Computed values

| Formula | Space group | System | Theory | Remark | Substitution energy [eV] |
|---|---|---|---|---|---|
| monoclinic SnHfZn4O8 | P2/m | N_{O} (next to 2 Sn and 2 Zn), 1 in every 16 substituted | SevenNet-l3i5 (machine-learned potential) | - | 4.13 |
| Sn3PtS7Se | Cm | Sb substituting for S (site 4 of 5), 1 in 14 | PET-OMat-S (machine-learned potential) | - | 1.35 |
| AlB2-type HfB2 | P6/mmm | Ti substituting for Hf, 1 in 8 | DFT (PBEsol) | - | 0.12 |
| monoclinic sodium yttrium pyrophosphate | P2_1 | Ge_{P} (site 1 of 2), 1 in every 8 substituted | DFT (PBEsol) | - | 5.24 |
| rhombohedral tellurium trioxide | R-3c | P_{Te}, 1 in every 8 substituted | DFT (LDA) | doubtful: it includes the strain energy of another functional's geometry | -0.15 |
| trigonal ordered Ga0.25Al0.75Sb | P3m1 | Si_{Ga}, 1 in every 4 substituted | PET-OMAD-S (machine-learned potential) | - | 0.77 |
| Pb5SnS5Se | P3m1 | Bi substituting for Sn, 1 in 4 | WC | doubtful: it includes the strain energy of another functional's geometry | 0.43 |
| TaNbCu3Al3 | P4mm | Au substituting for Cu (next to 2 Al, 6 Cu, 2 Nb and 2 Ta), 1 in 12 | WC | doubtful: it includes the strain energy of another functional's geometry | -0.12 |
| trigonal Bi2Ca2Se5 | P-3m1 | Cd_{Bi}, 1 in every 8 substituted | OFR2 | doubtful: it includes the strain energy of another functional's geometry | 0.67 |
| tetragonal Rh5CrMg2B2 | P4/mbm | Ga_{B}, 1 in every 8 substituted | DFT (PBEsol) | not the ground state | 1.59 |
| tetragonal AgLa5Mg4 | P4/mmm | In_{Ag}, 1 in every 4 substituted | hybrid DFT (HSE06) | - | -0.63 |
| tetragonal ordered Mg0.2Zn0.8Te | I-4m2 | Ga_{Zn} (site 1 of 2), 1 in every 12 substituted | DFT (r2SCAN) | - | 1.35 |
| CoNi7Ge4 | Pm | Cu substituting for Ni (site 2 of 7), 1 in 14 | r2SCAN+rVV10 | - | 0.68 |
| trigonal Al2V3HfC2 | P3m1 | Ti_{V} (site 3 of 3), 1 in every 12 substituted | hybrid DFT (HSE06) | - | -0.40 |
| rhombohedral NbCu3S3Se | R3m | Co_{Cu}, 1 in every 12 substituted | DFT (r2SCAN) | - | 0.24 |
| orthorhombic InMg2PN4 | Pmn2_1 | Hg_{In}, 1 in every 8 substituted | r2SCAN+D3(BJ)-ATM | doubtful: it includes the strain energy of another functional's geometry | 3.41 |
| Al2NP | Pmc21 | As substituting for N, 1 in 16 | MACE-MPA-0 (machine-learned potential) | - | 2.70 |
| tetragonal CuPd9Zr2 | P4/mmm | Hf_{Zr}, 1 in every 4 substituted | hybrid DFT (HSE06) | - | -0.12 |
| L12 Pd3Fe | - | Na_{Pd}, 1 in every 24 substituted | DFT (PBEsol) | - | 1.23 |
| monoclinic Ga3In3As4Sb2 | Pm | Se_{As} (site 4 of 4), 1 in every 8 substituted | r2SCAN-L | doubtful | 0.01 |
| cubic Ir3Fe | Pm-3m | In_{Ir}, 1 in every 24 substituted | DFT (PBEsol) | doubtful | -0.20 |
| monoclinic InAu4Sb | P2/c | Ni_{Au} (site 1 of 2), 1 in every 16 substituted | PET-OMat-S (machine-learned potential) | - | 0.23 |
| orthorhombic distrontium cuprate | Immm | vanadium substituting for Sr, 1 in every 10 substituted | DFT (r2SCAN) | doubtful: the cells may be in different spin or electronic states, so their differences needn't come from the stated change | 0.93 |
| trigonal Sn2Sr | P-3m1 | Ga_{Sn}, 1 in every 18 substituted | r2SCAN+rVV10 | - | -0.05 |
| monoclinic ScY5N6 | C2/m | La_{Y} (site 3 of 3), 1 in every 15 substituted | DFT (r2SCAN) | - | 1.59 |
| tetragonal In2Ti4C | I4_1/amd | Mo_{Ti} (13-fold site), 1 in every 16 substituted | MACE-MPA-0 (machine-learned potential) | - | 0.94 |
| triclinic Sn3Co2Y3 | P-1 | Bi_{Sn} (3-fold site), 1 in every 12 substituted | DFT (PBEsol) | - | 0.60 |
| eulytine (bismuth orthosilicate) | - | Cd_{Bi}, 1 in every 8 substituted | DFT (PBEsol) | - | 2.49 |
| K3Ni2F7 | I4/mmm | Ba substituting for K (9-fold site), 1 in 6 | r2SCAN+rVV10 | not the ground state | -1.03 |
| orthorhombic Ga2SnO4 | Ama2 | Cl_{O} (site 1 of 3), 1 in every 24 substituted | MACE-MPA-0 (machine-learned potential) | - | 1.99 |
| monoclinic ordered Sn0.4Ge0.2Si0.4 | C2/m | In_{Ge}, 1 in every 6 substituted | hybrid DFT (HSE06) | doubtful: the cell isn't fully relaxed | 0.81 |
| AlAs | P42/mnm | Se substituting for As, 1 in 16 | DFT (r2SCAN) | - | 0.75 |